Compound & System & Method & Remark & Uncorrected E_form of the added H (reference H2, 0 K) [eV] \\
\hline
zero-bias MIM junction of FE Hf0.5Zr0.5O2(001) (Pca2_1) with Mo(110) on both sides & 8 cation planes thick, ordered alloy, bcc Mo strained to fit the film, abrupt single-domain model, polarization counted from cubic fluorite, polarized from bottom to top, with one added H atom between cation planes 6 and 7 from the bottom, one per 79 Å², neutral cell & r2SCAN+rVV10 & not checked against measurements; includes a change in the film far from the defect & 1.17 \\